compound & space group & system & functional & result \\
\hline
Ti₂Al₃ & C2/m, no. 12 & - & HSE06 & bulk modulus 116 GPa \\
NaSe & C2/m & - & B1WC & calculated band gap 1.7 eV \\
TiAu₂Al & Fm3̄m, no. 225 & - & r²SCAN & formation energy -0.5 eV per atom \\
Zr₂InN & R3̄m, no. 166 & keeping the Ti₂InN lattice & HSE06 & density of states within about 0.2 eV of the Fermi level 0.230 states/eV per atom; mean Fermi velocity 6.139 10⁵ m/s \\
Heusler ZrPd2Al & Fm-3m & - & r²SCAN & lowest optical phonon at the zone centre (negative if imaginary) 67.64 cm⁻¹ \\
ZnHfO₃ & R3c, no. 161 & - & HSE06+BSE & refractive index at 589 nm with excitons 2.169 \\
MgZr₃ & Cmcm, no. 63 & - & PET-MAD-S 1.6 (machine-learned potential) & shear modulus (Hill average) 28.13 GPa; Young's modulus (Hill average) 74.32 GPa; Poisson's ratio (Hill average) 0.321; longitudinal speed of sound in a polycrystal 4.449 km/s; transverse speed of sound in a polycrystal 2.284 km/s; elastic Debye temperature 268.0 K \\
HfZrMn₂Fe₂P₄ & C222, no. 21 & - & PBEsol+DMFT & largest lasting moment of a d shell in the paramagnet 0.213 μB; largest instantaneous moment of a d shell 1.799 μB; mass enhancement of the quasiparticles 1.238 \\